Calculated properties

Crystal & Case & Functional & Remark & Minimum segregation energy over all sites, referenced to an interstitial site in bulk NiAl (negative = attractive) [eV] \\
\hline
interstitial F at the Σ5 (310)[001] symmetric tilt grain boundary in CsCl-type NiAl & one solute atom per 0.78 nm² & PBEsol & not checked against measurements & -2.17 \\
H interstitial at the coincidence-site-lattice interface between NiAl(110) and O-terminated α-SiO$_{2}$(0001) (quartz) & A = 1.74 nm² per solute, coincidence lattice of 15:8 surface meshes, azimuthal rotation 30°, SiO$_{2}$ strained by 2.9% and 0.8% & r2SCAN & not checked against measurements; an idealized interface, with no sites tried inside the SiO2; the partner has distorted & -1.51 \\